Calculated properties

rev-vdW-DF2 gives the reaction IrF* → Ir* + F* on Ir(211) precovered with 11.0 O per nm² (1.09 nm² cell) (remark: the barrier may be too high, as the path starts above the reactants' lowest state; the layer rearranges into a higher form than its reference, and a lower one may exist; the search may have missed a lower arrangement of the layer) a dTS(Ir-F), breaking bond of 2.91 Å, an abs(ν_imag) at the TS, rigid slab of 79 1/cm, a Bader charge on the adsorbate in the transition state (net) of 0.24 e and a change in forward activation energy on including zero-point energy of 0.00 eV.